{"compound": "hydroxylated m-HfO2(-111), OH_t = 2.3 nm⁻² and OH_br = 2.3 nm⁻² (t = terminal, br = bridging)", "system": "reaction O-H* + O-Zr(NMe2)3* → (O)2Zr(NMe2)2* + HNMe2 (later ligand exchange; following O-H* + Zr(NMe2)4 → O-Zr(NMe2)3* + HNMe2; the grafted Zr is bonded to two O of the surface), periodic surface cell, 1.31 nm²", "method": "RPBE//r2SCAN+rVV10", "remark": "r2SCAN+rVV10 missed its lab check on barriers", "forward reaction barrier, Ea,fwd [eV]": 1.35}